Simulation summary

Formula  Space group  System  Functional  Remark  Result  experimental value
tetragonal Mn₅B₃  I4/mcm, No. 140  -  r2SCAN, for the best-conducting or the mean polarisation  above a zero of ε1 at 0.62 eV that is too damped to count  ħω_p of the lowest plasmon (most conductive polarisation or polarisation average) 23.62 eV  -
orthorhombic YAuO₃  Pbcm, No. 57  -  r2SCAN with the gap of HSE06, with independent particles  -  highest principal refractive index n_max (532 nm) 2.53  -
tetragonal NdAsO₄  I4₁/a, No. 88  temperature: 300, mass of: Nd, mass: 209.0  Boltzmann equation in r2SCAN, with Nd's mass set to 209  -  orientation-averaged phonon thermal conductivity at 300 K from the Boltzmann transport equation using r²SCAN and a modified mass for one element 7.90 W m⁻¹ K⁻¹; lattice thermal conductivity along the most conductive direction at 300 K (BTE, r2SCAN, atomic mass of one element changed) 8.69 W m⁻¹ K⁻¹; r2SCAN BTE phonon thermal conductivity κph in the direction of poorest heat conduction at 300 K, with one element assigned a different mass 6.31 W m⁻¹ K⁻¹; κ_lat anisotropy ratio (max/min) at 300 K from the r2SCAN phonon BTE with mass substitution on a single element 1.38; r2SCAN BTE isotope-pure κph at T = 300 K, averaged over directions, with one element assigned a different mass 8.00 W m⁻¹ K⁻¹; mean relative phonon linewidth at 300 K (BTE, r2SCAN, one element's mass changed) 1.18 %  -
monoclinic RbAgHfTe₃  P2₁/m, No. 11  -  r2SCANh  -  computed lowest direct bandgap 0.97 eV; computed Eg^SOC 0.80 eV; theoretical density 6.34 g cm⁻³; energy relative to the most stable decomposition products -7 meV/atom  -
BaCd  Pm-3m  -  linear response in r2SCAN  -  electron-phonon coupling constant λ (r2SCAN) 0.46  -
tetragonal ReAlGe  I4mm, No. 107  -  r2SCAN+rVV10  -  K0 211 GPa  -
rhombohedral Ba₃ZnO₄  R-3c, No. 167  (10-14) facet  DFT-r2SCAN  -  surface energy γ 0.66 J/m2  -
chalcopyrite ZnGeP2  I-42d  -  DFT-r2SCAN  -  electronic contribution to the dielectric constant from r2SCAN 10.56  electronic permittivity 10.07 (chalcopyrite)
Ni2GaS3  Cc  (101) surface  DFT-r2SCAN  -  surface energy γ 0.59 J/m2  -
orthorhombic TmMn₆Al₆  Imm2, No. 44  (310) facet  DFT-r2SCAN  -  workfunction 4.29 eV  -
monoclinic HgCrTeO₆  C2/c, No. 15  -  Boltzmann equation in r2SCAN  -  fraction of the phonon thermal conductivity carried by interband tunneling at 300 K (r2SCAN BTE) 10.11 %; mean relative phonon linewidth at 300 K (BTE, r2SCAN) 3.32 %  -
inverse trirutile Cr₂WO₆  P4₂/mnm, No. 136  (001) facet  r2SCAN+U  -  surface energy γ 1.66 J/m2  -
rhombohedral SrBiMnFeO₆  R3, No. 146  -  r2SCAN+U  -  lowest Γ-point optical vibrational wavenumber 90 cm⁻¹  -
tetragonal PbPd₂O₄  I4₁/a, No. 88  (211) facet  DFT-PBEsol  -  surface energy γ 1.13 J/m2  -
rhombohedral LuHfN₂  R-3m, No. 166  -  DFT-r2SCAN  -  theoretical density 12.90 g cm⁻³; energy relative to the most stable decomposition products -9 meV/atom; energy of cohesion 7.09 eV/atom; Fermi-level density of states 0.21 per eV per atom  -
SmBi3S6  P21/m  (101) surface  r2SCAN+rVV10  -  surface energy γ 0.35 J/m2  -